According to MS2, HfNbW2Mo2 (Imm2) (on the lattice of HfZrW2Mo2) has a DOS near EF (about ±0.2 eV) of 0.542 states/eV per atom. At the GFN1-xTB (tight binding) level, C2 Ge2 Si3 Sn1 (Pm) (at 15 gigapascals) (remark: doubtful: it relaxed to a cell whose proportions differ from the given one's by over 8%) shows a DOS near EF (about ±0.2 eV) of 0.195 states/eV per atom. According to r2SCAN+rVV10, rhenium tantalum arsenide (ReTaAs₃) (Cm) has a DOS near EF (about ±0.2 eV) of 0.326 states/eV per atom. According to LDA, MoVSe4 (Cmmm) has a DOS near EF (about ±0.2 eV) of 0.918 states/eV per atom, a spin polarization P close to the Fermi level of 8.82 % and a largest local magnetic moment (spin contribution) of 0.283 μ_B. At the GGA-PBEsol level, praseodymium magnesium tin oxide (Pr₂MgSnO₆) (P4/mmm) (at 10 gigapascals) shows a DOS near EF (about ±0.2 eV) of 1.725 states/eV per atom, a spin polarization P close to the Fermi level of 100 % and a largest local magnetic moment (spin contribution) of 1.914 μ_B. At the GFN1-xTB (tight binding) level, C1 Si1 (Cm) shows a DOS near EF (about ±0.2 eV) of 0.263 states/eV per atom. According to LDA, YAuOSe (R3m) has a DOS near EF (about ±0.2 eV) of 0.237 states/eV per atom and an average vF of 2.619 10⁵ m/s. At the r²SCAN level, nickel tin silicide (Ni₄Sn₃Si) (Pm) (biaxially strained by +3% in the (010) plane, cell otherwise fixed) shows a DOS near EF (about ±0.2 eV) of 0.333 states/eV per atom, an energy relative to the unstrained structure of 19.26 meV atom⁻¹ and a mean in-plane stress σ∥ (positive = tensile) of 6.021 GPa. At the optB88-vdW level, barium mercury copper oxide (Ba₂HgCuO₄) (P4/mmm) (biaxial ε∥ = +0.8%, (100) plane) shows a DOS near EF (about ±0.2 eV) of 0.088 states/eV per atom. At the PBEsol+D3(BJ) level, gold indium oxide (AuInO₂) (R3̄m) shows a DOS near EF (about ±0.2 eV) of 0.168 states/eV per atom and an average vF of 1.885 10⁵ m/s. According to GGA-PBE, molybdenum titanium carbide (MoTiC₂) (P3m1) has a DOS near EF (about ±0.2 eV) of 0.505 states/eV per atom. According to PW91+SOC, gold germanide (AuGe₂) (Fm3̄m) has a DOS near EF (about ±0.2 eV) of 0.534 states/eV per atom and an average vF of 8.169 10⁵ m/s. According to GGA-PBEsol, Ga2 S1 Te1 (R3̄m) (biaxial ε∥ = +1%, (101̄0) plane) has a DOS near EF (about ±0.2 eV) of 0.423 states/eV per atom, an average vF of 8.438 10⁵ m/s, an energy relative to the unstrained structure of 1.259 meV atom⁻¹ and a mean in-plane stress σ∥ (positive = tensile) of 0.981 GPa. According to vdW-DF, hafnium tantalum carbide (HfTaC₂) (P4̄m2) (biaxial ε∥ = +2%, (100) plane) has a DOS near EF (about ±0.2 eV) of 0.357 states/eV per atom, an average vF of 5.581 10⁵ m/s, an energy relative to the unstrained structure of 11.88 meV atom⁻¹ and a mean in-plane stress σ∥ (positive = tensile) of 6.149 GPa. At the GGA-PBEsol level, antifluorite Mg₂Sn (at 3 gigapascals) (remark: doubtful) shows a DOS near EF (about ±0.2 eV) of 0.056 states/eV per atom. At the GGA-PBEsol level, iron cobalt boride (FeCoB) (Ima2) (biaxial ε∥ = +1.5%, (001) plane) shows a DOS near EF (about ±0.2 eV) of 0.719 states/eV per atom, a spin polarization P close to the Fermi level of -25.07 %, a largest local magnetic moment (spin contribution) of 1.940 μ_B, an energy relative to the unstrained structure of 5.448 meV atom⁻¹ and a mean in-plane stress σ∥ (positive = tensile) of 6.755 GPa. According to GGA-PBEsol, ruthenium germanide (Ru₂Ge₃) (P3̄m1) has a DOS near EF (about ±0.2 eV) of 0.532 states/eV per atom. According to r2SCAN+D4, the Li-Ag-Bi compound Li₂AgBi (F4̄3m) (+1.5% strain applied along the [001] axis) has a DOS near EF (about ±0.2 eV) of 0.020 states/eV per atom. According to GGA-PBEsol, alpha-NiS has a DOS near EF (about ±0.2 eV) of 0.622 states/eV per atom and an average vF of 3.547 10⁵ m/s. According to GGA-PBEsol, FeSi2 (P4/mmm) (-1.5% uniaxial strain along [100]) has a DOS near EF (about ±0.2 eV) of 0.367 states/eV per atom and an average vF of 2.379 10⁵ m/s. At the GGA-PBEsol level, Cu3Pt (Imm2) (on the lattice of Ru3Pt) shows a DOS near EF (about ±0.2 eV) of 0.465 states/eV per atom, an average vF of 5.922 10⁵ m/s, a free-carrier plasma energy averaged over all directions of 6.003 eV and an orientation-averaged ρλ product of 9.102 10⁻¹⁶ Ω m². As measured, VPt3 (phase not stated) has an ordered moment of 1 μB (for V, 1.7 K, atomically ordered). At the SCAN level, the V-Pt compound VPt₃ (Pm3̄m) shows a DOS near EF (about ±0.2 eV) of 0.812 states/eV per atom, an average vF of 3.496 10⁵ m/s, a spin polarization P close to the Fermi level of 49.15 % and a largest local magnetic moment (spin contribution) of 1.653 μ_B. At the GGA-PBEsol level, Ga3 P2 Sb1 (P3m1) (biaxial ε∥ = -3%, (0001) plane) shows a DOS near EF (about ±0.2 eV) of 0.120 states/eV per atom, an energy relative to the unstrained structure of 21.34 meV atom⁻¹ and a mean in-plane stress σ∥ (positive = tensile) of -4.856 GPa. At the GGA-PBE level, an atomically thin sheet of niobium tungsten sulfide (NbWS₄) (uniaxial strain of +1% in the sheet plane, transverse to the shortest primitive vector) shows a DOS near EF (about ±0.2 eV) of 0.449 states/eV per atom. At the SCAN level, the Li-Ag-Pb compound Li₂AgPb (F4̄3m) shows a DOS near EF (about ±0.2 eV) of 0.257 states/eV per atom and an average vF of 10.51 10⁵ m/s. At the vdW-DF level, strontium copper oxide (Sr₂CuO₄) (I4/mmm) (-3% strain applied along the [001] axis) (remark: doubtful) shows a DOS near EF (about ±0.2 eV) of 0.565 states/eV per atom. At the GGA-PBEsol level, the Co-Cu-Al compound CoCuAl₃ (I4mm) shows a DOS near EF (about ±0.2 eV) of 0.382 states/eV per atom. At the GGA-PBEsol level, Zn4ZrSb2As2 (P4/mmm) (+3% biaxial strain in the (001) plane) shows a DOS near EF (about ±0.2 eV) of 0.300 states/eV per atom and a mean in-plane stress σ∥ (positive = tensile) of 3.182 GPa. According to PW91, L10 MnGa (P4/mmm) has a DOS near EF (about ±0.2 eV) of 0.472 states/eV per atom, an average vF of 5.228 10⁵ m/s, a spin polarization P close to the Fermi level of -27.61 % and a largest local magnetic moment (spin contribution) of 2.465 μ_B. At the RPBE level, C3 Si3 Sn2 (P3m1) (remark: doubtful) shows a DOS near EF (about ±0.2 eV) of 0.063 states/eV per atom. At the WC level, TiV2WN4 (Pmm2) (-1.6% biaxial strain in the (001) plane) shows a DOS near EF (about ±0.2 eV) of 0.168 states/eV per atom. According to GGA-PBEsol, CoTaS4 (P-6m2) (at 0.5 GPa) has a DOS near EF (about ±0.2 eV) of 0.726 states/eV per atom.